RaSbO₂At in No. 63 / r²SCAN / r2SCAN gap without the coupling: 2.73 eV
Tl₂Cr₃O₁₂ in No. 60 / r²SCAN / r2SCAN gap without the coupling: 2.15 eV
K₂Al₂O₃F₂ in No. 12 / r²SCAN / r2SCAN gap without the coupling: 4.80 eV
C₁₃H₁₄N₂O₅S in No. 2 / r²SCAN / r2SCAN gap without the coupling: 2.67 eV
NaLiTlF₅ in No. 15 / r²SCAN / r2SCAN gap without the coupling: 3.87 eV
Tl₂BiAuBr₆ in No. 1 / r²SCAN / r2SCAN gap without the coupling: 2.61 eV
okayamalite (Ca₂SiB₂O₇) / r²SCAN / r2SCAN gap without the coupling: 6.60 eV
C₅H₄O₂S₃ in No. 14 / r²SCAN / r2SCAN gap without the coupling: 1.90 eV